First-principles data

Within r2SCAN+rVV10, a substrate-free HfO$_2$ film with a thickness of 6 cation layers, cut parallel to the (001) plane of the polar Pca21 crystal (polar axis: c, cell: 1x2 (52 Å²), adsorbates: OH⁻ (positive face) and H⁺ (negative face), pairs per cell: 2) (remark: not checked against measurements) is found to have a projection of the mid-slab polar displacement onto its bulk direction, normalized by the bulk magnitude of 108 %, an in-plane polar displacement of cations relative to anions at the film centre (magnitude) of 0.015 angstrom and a polar displacement Δz (cation minus anion) in the central layers of the slab, toward the positive surface of 0.311 angstrom.
Within r2SCAN+rVV10, a substrate-free Hf$_{0.5}$Zr$_{0.5}$O$_2$ film with a thickness of 8 cation layers, cut parallel to the (101) plane of the polar Pca21 crystal (polar c axis, alternating Hf/Zr planes, Cl⁻ and H⁺ added to the positive and negative faces respectively, 1 of each per 37 Å² surface cell) (remark: not checked against measurements) is found to have a projection of the mid-slab polar displacement onto its bulk direction, normalized by the bulk magnitude of 110 %, an in-plane polar displacement of cations relative to anions at the film centre (magnitude) of 0.225 angstrom and a polar displacement Δz (cation minus anion) in the central layers of the slab, toward the positive surface of 0.223 angstrom.
Within r2SCAN+rVV10, a substrate-free ZrO$_2$ film with a thickness of 8 cation layers, cut parallel to the (011) plane of the polar Pca21 crystal (polar axis along c, 3 O replaced by NH on each surface per 38 Å² cell) (remark: not checked against measurements; it may have no barrier to the lower form; only metastable) is found to have a projection of the mid-slab polar displacement onto its bulk direction, normalized by the bulk magnitude of 36 %, an in-plane polar displacement of cations relative to anions at the film centre (magnitude) of 0.107 angstrom and a polar displacement Δz (cation minus anion) in the central layers of the slab, toward the positive surface of 0.041 angstrom.